Computed values

transition-state theory on rev-vdW-DF2//r2SCAN+rVV10 run on amorphous SiO2 with 4.1 OH/nm², reaction O-H* + CoCp2 → O-Co(C5H5)* + CpH (CoCp2 = bis(cyclopentadienyl)cobalt) at a full inhibitor layer of bis(dimethylamino)dimethylsilane (bound by SiMe2(NMe2)2 + H* → SiC4H12N* + C2H7N; 2.1 per nm²), A = 1.45 nm², P = 10 Pa (remark: not checked against measurements; one patch of a glass that a learned potential made; the slab has a lower form; with estimated vibrations) finished: Arrhenius activation energy of the reaction from the adsorbed state (250 °C) = 2.63 eV, log10 of the rate constant of the reaction from the adsorbed state in s⁻¹ (250 °C) = -14.1, log10 of the reverse rate constant in s⁻¹ (250 °C) = 0.4, log10 of the reaction probability per collision (250 °C) = -24.7